{"formula": "reaction SiH3CH3* → CH3* + SiH3* on Co/Si-terminated CoSi(100) precovered with 3.2 Me-amd per nm²", "case": "1.56 nm² cell, Me-amd: N,N'-dimethylacetamidinate", "xc": "rev-vdW-DF2", "remark": "this method missed its lab check on clean surfaces' barriers; the layer has a lower arrangement that the search missed", "reverse reaction barrier with respect to separately adsorbed products [eV]": 1.42, "apparent activation energy relative to the gas-phase reactant [eV]": 0.78}
{"formula": "the reaction HCOOH* → CHOH* + O* on Mo(110) precovered with 2.7 CH2CHCH2 per nm²", "case": "1.12 nm² cell", "xc": "optB88-vdW//rev-vdW-DF2", "remark": "the same calculation in rev-vdW-DF2 missed its lab check on clean surfaces' barriers; an adsorbed state may be short-lived", "reverse reaction barrier with respect to separately adsorbed products [eV]": 1.56}
{"formula": "HCOOH* → HCOO* + H* on Ru(10-15) precovered with 5.9 C2H5/nm²", "case": "supercell area of 1.35 nm²", "xc": "RPBE//rev-vdW-DF2", "remark": "the layer rearranges into a lower form than its reference; the layer rearranges into a higher form than its reference, and a lower one may exist; the layer has a lower arrangement that the search missed; the search may have missed a lower arrangement of the layer", "reverse reaction barrier with respect to separately adsorbed products [eV]": 1.13}
{"formula": "the reaction NiCl2* → NiCl* + Cl* on Ni-terminated δ-Ni2Si(100) (axes b < a < c) precovered with 7.6 CH3 per nm²", "case": "1.05 nm² cell", "xc": "r²SCAN+rVV10//rev-vdW-DF2", "remark": "the same calculation in rev-vdW-DF2 missed its lab check on clean surfaces' barriers; the surface itself rearranges; the layer rearranges into a higher form than its reference, and a lower one may exist; the saddle has no imaginary mode on a rigid slab; the search may have missed a lower arrangement of the layer", "reverse reaction barrier with respect to separately adsorbed products [eV]": 0.63}